DFT (PBEsol) gives S6Ta2Zn (space group P4_2/mnm) a wavenumber of the lowest-lying optical phonon at the Brillouin zone centre (negative if imaginary) of 10.63 1/cm.
PET-OMat-S (machine-learned potential) gives ordered Cd0.5Zn0.5Te (space group Pmm2) (+1% (001) biaxial strain) a wavenumber of the lowest-lying optical phonon at the Brillouin zone centre (negative if imaginary) of 28.97 1/cm.
PET-OMat-S (machine-learned potential) predicts that MoO4Zn (space group P2/c) (-1.5% (100) biaxial strain) has a wavenumber of the lowest-lying optical phonon at the Brillouin zone centre (negative if imaginary) of 98.53 1/cm.
MACE-MPA-0 (machine-learned potential) predicts that MgZn8 (space group I4/mmm) has a wavenumber of the lowest-lying optical phonon at the Brillouin zone centre (negative if imaginary) of 53.73 1/cm.